[r2SCAN meta-GGA] Ca-Y-Zn compound CaY2Zn6 [P6/mmm, No. 191]: real permittivity ε′ at 633 nm = -9.3, imaginary part of the dielectric function at 633 nm = 8.5